[LDA] trigonal SbBN2 [P-3m1]: cell volume per atom = 13.3 A^3/atom